{"formula": "V3Ga", "sg": "P63/mmc, #194", "case": "lattice parameters set to V3Sn values", "xc": "DFT-PBEsol", "net spin moment [Bohr magnetons per atom]": 0.26}
{"formula": "Sb4SSe5", "sg": "C2/m", "case": "-1.2% biaxial strain in the (001) plane", "xc": "DFT (r2SCAN)", "average volume per atom [Å3/atom]": 28.7}
{"formula": "MnTiVO4", "sg": "Cm, #8", "case": "+1.6% biaxial strain parallel to (010)", "xc": "DFT (r2SCAN)", "remark": "doubtful: the average over energy may be far from the value at the Fermi level itself, and can even change the other way", "N(E) within ~0.2 eV of EF [states/eV per atom]": 0.155}
{"formula": "Ba3MoSe6", "sg": "C2/m, #12", "xc": "DFT-PBEsol", "reflectance at 589 nm [%]": 22.50, "extinction coefficient κ (λ = 589 nm)": 1.129, "RI at 193 nm": 1.697, "extinction coefficient κ (λ = 193 nm)": 1.719}
{"formula": "CeBiTe", "sg": "P4/nmm, #129", "case": "-4.5% biaxial strain parallel to (100)", "xc": "MACE-MPA-0 (machine-learned potential)", "ΔE vs. the undeformed cell [meV/atom]": 30.38, "⟨σ∥⟩ (tension positive) [GPa]": -3.509}
{"formula": "CsRbSrH4", "sg": "Cmcm, #63", "xc": "DFT (r2SCAN)", "average volume per atom [Å3/atom]": 25.2}
{"formula": "Mo3VS8", "sg": "P-6m2, #187", "case": "pressure: 3 GPa", "xc": "r2SCAN+rVV10", "calculated bandgap [eV]": 0.00}
{"formula": "Cs2NiTeO6", "sg": "P-3m1", "xc": "PET-OMAD-S (machine-learned potential)", "C44 [GPa]": 4.63, "Poisson's ratio νH in the Hill approximation": 0.307}